{"formula": "splitting of CH3NC(CH3)(O)NCH3* into co-products CH3NC(CH3)O* and CH3N* on the (111) face of iridium", "xc": "r2SCAN+rVV10//rev-vdW-DF2", "remark": "the same calculation in rev-vdW-DF2 missed its lab check", "intrinsic activation energy of the surface step, from the adsorbed reactant [eV]": 0.34}
{"formula": "WCl3(ads) → WCl2(ads) + Cl(ads) on the W(110) surface", "xc": "rev-vdW-DF2", "remark": "this method missed its lab check; the barrier may be far too high, as the path may not begin at the reactant's lowest pose; further bonds break past the saddle", "intrinsic activation energy of the surface step, from the adsorbed reactant [eV]": 0.56}
{"formula": "elementary step Co(CH2CHCH2)(CO)* → Co(CO)* + CH2CHCH2* on CoAl(110) with mixed Al/Co termination", "xc": "RPBE//rev-vdW-DF2", "remark": "a structure isn't fully relaxed", "intrinsic activation energy of the surface step, from the adsorbed reactant [eV]": 0.52}
{"formula": "elementary step MoO2(acac)* → MoO2* + acac* over the Mo(110) slab", "case": "acac: acetylacetonate", "xc": "rev-vdW-DF2", "remark": "this method missed its lab check; the barrier may be too low, as DFT didn't follow the whole path; an earlier saddle may be higher", "intrinsic activation energy of the surface step, from the adsorbed reactant [eV]": 0.80}
{"formula": "C2H4(ads) → CH2CH(ads) + H(ads) on Rh(111) at a C precoverage of 4.0 nm⁻²", "case": "in-plane cell area 1.01 nm²", "xc": "RPBE//rev-vdW-DF2", "intrinsic activation energy of the surface step, from the adsorbed reactant [eV]": 0.81, "E_a of the reverse step, with the products adsorbed apart as the reference [eV]": 0.43, "transition-state energy relative to that on the clean surface, both referenced to the gas phase [eV]": 0.33}
{"formula": "elementary step Ti(HBr)(NH2)* → Ti(NH2)* + HBr* on TiN(100) with mixed N/Ti termination", "xc": "r2SCAN+rVV10//rev-vdW-DF2", "remark": "the same calculation in rev-vdW-DF2 missed its lab check; freeing the products takes more than this barrier; a reactant or product has no intact minimum", "intrinsic activation energy of the surface step, from the adsorbed reactant [eV]": 0.54}
{"formula": "CH2C(CH)OH(ads) → CH2C(CH)O(ads) + H(ads) on the Ru(0001) surface", "xc": "rev-vdW-DF2", "remark": "this method missed its lab check", "intrinsic activation energy of the surface step, from the adsorbed reactant [eV]": 0.66}
{"formula": "CH3NCH2* → CH3NCH* + H* on the Si/Ti-terminated C54-TiSi2(131) surface (lattice parameters a < b < c)", "xc": "optB88-vdW//rev-vdW-DF2", "remark": "the same calculation in rev-vdW-DF2 missed its lab check", "intrinsic activation energy of the surface step, from the adsorbed reactant [eV]": 0.66, "energy of the activated complex relative to the reactant in the gas phase [eV]": -1.56}
{"formula": "CH3CCHCH* dissociation to CH2CCHCH* + H* on Si-terminated PtSi(011) (cell axes ordered b < a < c)", "xc": "RPBE//rev-vdW-DF2", "intrinsic activation energy of the surface step, from the adsorbed reactant [eV]": 1.29}
{"formula": "the reaction CCCCC* → CCCC* + C* on Si-terminated CoSi2(111)", "xc": "r2SCAN+rVV10//rev-vdW-DF2", "remark": "the same calculation in rev-vdW-DF2 missed its lab check; the surface itself rearranges; the barrier may be far too high, as the path may not begin at the reactant's lowest pose", "intrinsic activation energy of the surface step, from the adsorbed reactant [eV]": 1.38}
{"formula": "reaction COOH* → CO* + OH* on Mo/Si-terminated tetragonal MoSi2(110)", "xc": "rev-vdW-DF2", "remark": "this method missed its lab check", "intrinsic activation energy of the surface step, from the adsorbed reactant [eV]": 0.60}
{"formula": "breakdown of Al(CH3)2Cl already adsorbed on Al-terminated θ-CuAl2(001) into co-products Al(CH3)Cl* and CH3*", "xc": "RPBE//rev-vdW-DF2", "intrinsic activation energy of the surface step, from the adsorbed reactant [eV]": 0.44, "energy of the activated complex relative to the reactant in the gas phase [eV]": -0.13}